DFT results

Pb4CdS3Se2 (space group I4/mmm) / PBE0 / theoretical band gap Eg 1.8 eV
Y3InTe6 (space group R3m) / r2SCAN+D3(BJ) / theoretical direct band gap 1.195 eV
Zn2Hg2PbSe5 (space group R3m) / r2SCAN+rVV10 / cell volume per atom 28 Å3/atom
HfVSe2Te2 (space group P3m1) / r2SCAN+D3(BJ) / density of states within about 0.4 eV of the Fermi energy 0.449 states/eV per atom / DOS spin polarization near EF 60.11 % / maximum local spin moment 1.611 μB
indium mononitride, +3.38% shear strain between [1-100] and [11-20] / HSE06 / theoretical direct band gap 0.657 eV / total energy per atom referenced to zero strain 3.400 meV per atom / τ_shear 2.123 GPa [observed: unstrained InN (wurtzite, P63mc): band gap 0.7 eV (298 K, approximate)]
BaCo6As2 (space group P4/mmm) / PBEsol / cell volume per atom 15 Å3/atom
Ni5CoSi3 (space group I-4m2) / PBEsol / theoretical band gap Eg 0.0 eV
VNiSi (space group Pnma), -1.2% uniaxial strain along [001] / MACE-MPA-0 (machine-learned potential) / total energy per atom referenced to zero strain 1.043 meV per atom / uniaxial stress (tension positive) -2.320 GPa
calcium metal (space group I4/mmm) / r2SCAN+rVV10 / elastic stiffness coefficient c44 10.55 GPa
trilead tetraoxide (space group Pbam), +0.5% biaxial strain in the (001) plane / PBEsol / theoretical direct band gap 1.590 eV
In4Ti5Ge (space group P4/mmm) / r²SCAN / heat of formation -0.3 eV/atom
Ru3Ba2O8 (space group C2/m), -1.2% biaxial strain in the (001) plane / r²SCAN / density of states within about 0.4 eV of the Fermi energy 0.618 states/eV per atom / total energy per atom referenced to zero strain 1.529 meV per atom / mean in-plane stress σ∥ (positive = tensile) -1.194 GPa